| crystal | space group | case | theory | density of states within about 0.4 eV of the Fermi level [states/eV per atom] |
|---|---|---|---|---|
| Y4Co2Pd | C2/m | - | DFT (LDA) | 0.661 |
| hexagonal La<sub>5</sub>Pb<sub>3</sub>Se | P6<sub>3</sub>/mcm | neutral Pb-site vacancy (VPb), 36 atoms per supercell | hybrid DFT (HSE06) | 0.656 |